Simulation summary

Q: What does CCSD(T)//ωB97X-D3(BJ) give for the gas-phase dissociative electron attachment e⁻ + ZnMe(SiH3) → ZnMe + SiH3⁻ (remark: not checked against measurements)?
A: The thermodynamic energy threshold E_thr at 0 K is 1.65 eV.

Q: What does PBE0-D3(BJ)//ωB97X-D3(BJ) give for the gas-phase dissociative ionization e⁻ + GaMe3(C2H4) → GaMe2(C2H4) + CH3⁺ + 2 e⁻ (remark: not checked against measurements)?
A: The thermodynamic energy threshold E_thr at 0 K is 12.51 eV.

Q: What does CCSD(T)//ωB97X-D3(BJ) give for the gas-phase dissociative electron attachment e⁻ + SiHFI → SiHI + F⁻ (remark: not checked against measurements)?
A: The thermodynamic energy threshold E_thr at 0 K is 1.67 eV.

Task: estimate the r²SCAN-D4//ωB97X-D3(BJ) result for the gas-phase dissociative electron attachment e⁻ + MeNO2 → NO2 + CH3⁻ (parent molecule: nitromethane) (remark: not checked against measurements).
Answer: thermodynamic energy threshold E_thr at 0 K 2.37 eV

Task: estimate the r²SCAN-D4//ωB97X-D3(BJ) result for the reaction AlCl2(OH)(g) + e⁻ → AlCl(OH)(g) + Cl⁻(g) (remark: not checked against measurements).
Answer: thermodynamic energy threshold E_thr at 0 K 1.36 eV

Q: What does ωB97M-V//ωB97X-D3(BJ) give for the gas-phase dissociative electron attachment e⁻ + Hf(EtCp) → Hf + EtCp⁻ (remark: not checked against measurements; an atom's spin-orbit lowering may be too small)?
A: The thermodynamic energy threshold E_thr at 0 K is 2.49 eV.

Task: estimate the CCSD(T)//ωB97X-D3(BJ) result for the gas-phase ion-pair formation e⁻ + BCl2(OEt) → BCl(OEt)⁺ + Cl⁻ + e⁻ (remark: not checked against measurements).
Answer: thermodynamic energy threshold E_thr at 0 K 8.03 eV

Q: What does CCSD(T)//ωB97X-D3(BJ) give for the reaction SnCl3I(g) + e⁻ → SnCl2I(g) + Cl⁻(g) (remark: not checked against measurements)?
A: The thermodynamic energy threshold E_thr at 0 K is -0.01 eV.

Q: What does B2GP-PLYP-D3(BJ)//ωB97X-D3(BJ) give for the gas-phase dissociative ionization e⁻ + SiH3(dmae) → SiH2(dmae) + H⁺ + 2 e⁻ (dmae: 2-dimethylaminoethoxo) (remark: not checked against measurements)?
A: The thermodynamic energy threshold E_thr at 0 K is 17.33 eV.

Task: estimate the B2GP-PLYP-D3(BJ)//ωB97X-D3(BJ) result for the gas-phase dissociative electron attachment e⁻ + PH2(NHtBu) → PH(NHtBu) + H⁻ (remark: not checked against measurements).
Answer: thermodynamic energy threshold E_thr at 0 K 2.57 eV

Task: estimate the PBE0-D3(BJ)//ωB97X-D3(BJ) result for the gas-phase dissociative ionization e⁻ + IrCp(C2H4)2 → IrCp(C2H4) + C2H4⁺ + 2 e⁻ (remark: not checked against measurements).
Answer: thermodynamic energy threshold E_thr at 0 K 12.43 eV

Q: What does CCSD(T)//ωB97X-D3(BJ) give for the gas-phase dissociative ionization e⁻ + ZrCl(NH2)3 → ZrCl(NH2)2 + NH2⁺ + 2 e⁻ (remark: not checked against measurements)?
A: The thermodynamic energy threshold E_thr at 0 K is 15.40 eV.

Q: What does ωB97M-V//ωB97X-D3(BJ) give for the gas-phase dissociative ionization e⁻ + Mo(iPrCp) → Mo + iPrCp⁺ (rearranged) + 2 e⁻ (remark: not checked against measurements)?
A: The thermodynamic energy threshold E_thr at 0 K is 9.33 eV.

Q: What does r²SCAN-D4//ωB97X-D3(BJ) give for the gas-phase dissociative electron attachment e⁻ + GeH(GeH3) → Ge(GeH3) + H⁻ (remark: not checked against measurements)?
A: The thermodynamic energy threshold E_thr at 0 K is 2.14 eV.

Task: estimate the PBE0-D3(BJ)//ωB97X-D3(BJ) result for the gas-phase ion-pair formation e⁻ + Mo(OMe) → Mo⁺ + OCH3⁻ + e⁻ (remark: not checked against measurements).
Answer: thermodynamic energy threshold E_thr at 0 K 8.69 eV

Q: What does r²SCAN-D4//ωB97X-D3(BJ) give for the gas-phase dissociative ionization e⁻ + Te(NH2)(NEtMe) → Te(NH2) + NEtMe⁺ (rearranged) + 2 e⁻ (remark: not checked against measurements)?
A: The thermodynamic energy threshold E_thr at 0 K is 6.96 eV.

Task: estimate the ωB97M-V//ωB97X-D3(BJ) result for electron-attachment-induced dissociation of gaseous OsH into Os⁻ and a neutral hydrogen atom (remark: not checked against measurements).
Answer: thermodynamic energy threshold E_thr at 0 K 1.84 eV

Q: What does B2GP-PLYP-D3(BJ)//ωB97X-D3(BJ) give for the gas-phase ion-pair formation e⁻ + CoFCl → CoCl⁺ + F⁻ + e⁻ (remark: not checked against measurements)?
A: The thermodynamic energy threshold E_thr at 0 K is 10.39 eV.

Task: estimate the B2GP-PLYP-D3(BJ)//ωB97X-D3(BJ) result for Ru(CO)⁻ formation through loss of neutral PF3 in DEA to gaseous Ru(CO)(PF3) (remark: not checked against measurements; a ground state's spin is unsure; spin-contaminated).
Answer: thermodynamic energy threshold E_thr at 0 K 0.93 eV

Task: estimate the B2GP-PLYP-D3(BJ)//ωB97X-D3(BJ) result for the gas-phase dissociative ionization e⁻ + CdI2 → CdI⁺ + I + 2 e⁻ (remark: not checked against measurements).
Answer: thermodynamic energy threshold E_thr at 0 K 10.95 eV

Task: estimate the r²SCAN-D4//ωB97X-D3(BJ) result for the gas-phase ion-pair dissociation e⁻ + ZrH3Cl → ZrH2Cl⁺ + H⁻ + e⁻ (remark: not checked against measurements).
Answer: thermodynamic energy threshold E_thr at 0 K 9.78 eV

Q: What does r²SCAN-D4//ωB97X-D3(BJ) give for the O-loss channel forming CoCl2⁻ in DEA to gaseous CoOCl2 (remark: not checked against measurements)?
A: The thermodynamic energy threshold E_thr at 0 K is 0.36 eV.

Q: What does ωB97M-V//ωB97X-D3(BJ) give for the gas-phase dissociative electron attachment e⁻ + MoCp(CO)2(NO) → MoCp(CO)2⁻ + NO (remark: not checked against measurements)?
A: The thermodynamic energy threshold E_thr at 0 K is 1.63 eV.

Q: What does B2GP-PLYP-D3(BJ)//ωB97X-D3(BJ) give for the gas-phase dissociative electron attachment e⁻ + WF5(NEt2) → WF5 + NEt2⁻ (remark: not checked against measurements)?
A: The thermodynamic energy threshold E_thr at 0 K is 2.73 eV.